r2SCAN-D4/SMD//B3LYP-D4 run on aqueous cleavage of the Si-O bond of Si(OH)3-OB(OH)3⁻ (a cluster model of borosilicate glass) by HO2⁻ (keeping its O-O bond), plus 3 explicit H2O, etchant conc. 1 M, proceeding associatively (remark: this method missed its lab check; continuum solvation is poor at so high a charge) finished: ΔG‡ at 25 °C (maximum rise in G from the reactants or any prior minimum) = 60.6 kJ/mol, lg(k/s⁻¹) per bond from Eyring theory at 25 °C and c(etchant) = 1 mol/L = 2.2
HSE06-D3(BJ)//r2SCAN+rVV10 run on m-HfO2(-111) surface with mixed hydroxylation, 2.3 bridging and 2.3 terminal OH per nm², reaction O-H* + O-Ga(OH)2* → (O)2Ga(OH)* + H2O (condensation; following O-H* + GaMe3 → O-GaMe2* + CH4 and then O-GaMe2* + H2O → O-GaMe(OH)* + CH4 and then O-GaMe(OH)* + H2O → O-Ga(OH)2* + CH4; the grafted Ga is bonded to one O and one OH of the surface), 1.31 nm² surface cell (remark: not checked against measurements) finished: activation barrier = 1.35 eV, reverse activation energy from the adsorbed products = 0.28 eV, overall energy barrier including desorption (largest rise from any state to a later one) = 2.12 eV
rev-vdW-DF2 run on reaction Ru(EtCp)2* → Ru(EtCp)* + (EtCp)* on Al-terminated RuAl(100) precovered with 1.9 CH3CH(CH2)CH3 per nm², surface cell area 1.61 nm² (remark: this method missed its lab check on clean surfaces' barriers; the path may rise further; only an estimate, as no saddle converged) finished: barrier height from the adsorbed reactant to the transition state = 2.60 eV, energy of the activated complex relative to the reactant in the gas phase = 1.46 eV
DD-PBE0 on HSE06 geometries run on alpha-Al2O3 (R-3c), Ca on Al's site, charge +1, spin 1, about C1 symmetry, nucleus: O with 3 Al at 1.87 to 1.96 Å, 1 O at 2.13 Å and 1 Ca at 2.16 Å, 2.13 Å from the atom with the most spin finished: ¹⁷O isotropic hyperfine coupling constant = -36.4 MHz, anisotropic part b of the ¹⁷O hyperfine interaction (A∥ = a_iso + 2b) = -40.1 MHz, ¹⁷O quadrupole coupling constant = -7.82 MHz, spin density integrated over the atom's Voronoi cell = 0.481 electrons
binary-encounter-Bethe (BEB) theory on G0W0 levels//ωB97X-D3(BJ) run on gaseous RhCp(CNMe), name: (cyclopentadienyl)(methyl isocyanide)rhodium (remark: not checked against measurements; a ground state's spin is unsure) finished: total EI cross section (8 eV) = 0.657 Å², total EI cross section (10 eV) = 2.29 Å², total EI cross section (12 eV) = 4.10 Å², total EI cross section (15 eV) = 7.42 Å², total EI cross section (20 eV) = 13.0 Å², total EI cross section (30 eV) = 20.9 Å²
ωB97X-D3(BJ) run on prereaction complex for gas-phase formation of Ta(CH3O)(NH2)4 and CH3OH from Ta(CH3O)2(NH2)3 and NH3 by protonolysis, multiplicity: singlet finished: length of the Ta–O bond that is cleaved in the reaction = 1.97 Å, Mayer bond order of the reaction's scissile Ta–O bond = 0.96, length of the H–N bond that is cleaved in the reaction = 1.01 Å, Mayer bond order of the reaction's scissile H–N bond = 0.95, Ta-N bond distance (bond that forms during the reaction) = 2.37 Å, MBO of the Ta–N bond that forms in the reaction = 0.40
RPBE//rev-vdW-DF2 run on adsorbed MoO2Br2 + adsorbed H → adsorbed MoO2Br + adsorbed HBr on Si-terminated Mo5Si3(110) (remark: this method puts whole depositions too far uphill) finished: ΔE_rxn (species adsorbed separately) = 0.98 eV
HSE06 on r2SCAN geometries run on amorphous 3:2:1 indium-gallium-zinc oxide, O atom (bonded to 1 In and 2 Ga; 3.00 Å from the defect) at an O vacancy holding one H (charge +1; as H on metal; the missing O was bonded to 1 In, 1 Ga and 1 Zn; nearest metals Ga at 1.8 Å, In at 2.1 Å, Zn at 2.3 Å, Ga at 3.1 Å and In at 3.7 Å) (remark: such values missed their lab check; a learned potential made the glass) finished: C_Q(¹⁷O) = 5.77 MHz